Calculated properties

RaN2 (C2/c) was studied in r²SCAN, where its shortest Ra–neighbor distance in the first coordination shell equals 2.739 Å and its distance from Ra to its farthest first-shell neighbor equals 3.124 Å.